First-principles data

Crystal, Symmetry, Case, Functional, Remark, Result
cubic yttrium(III) oxide, Ia-3, "diffusion of O-site C via O vacancies, path: the lowest for long-range travel, charge -2", PBEsol, a rival form or path lies close; not checked against measurements, "migration volume (positive if pressure raises the barrier) 6.0 Å^3; minimum ∂E_m/∂ε_biax over orientations, (001) plane, tensile strain positive -137 meV/%; highest slope of migration energy vs. tensile biaxial strain in the (001) plane among hop orientations 17 meV/%; lowest (signed) strain coefficient of the migration energy among orientations, under uniaxial tension along [110] -103 meV/%; maximum strain derivative of the migration barrier over orientations, uniaxial stress along [110] (tensile strain positive) 44 meV/%"
bare TiN(100), -, "surface N atom (bonded to 5 Ti, and to Zr of the adsorbate; 0.1 Å above the adsorbate-free surface's top heavy atom) beside the adsorbed product of the step ZrCp(NMe2)3 → Zr(C5H5)(NMe2)2* + NMe2*, coverage 0.86 per nm²", r²SCAN+rVV10, the program warned about the relaxation's electronic state; the product may have lower forms, smallest bonded N–Ti distance 2.09 Å; longest N–Ti bond length 2.19 Å; r(N_surf–Zr_ads) 2.17 Å